Computed values

According to GAM, the (100) surface of InTeZr in I4/mmm, tetragonal (4.0 Å thick layer) has a density of states N(E) averaged over approximately E$_F$ ± 0.2 eV of 1.196 states/eV per atom.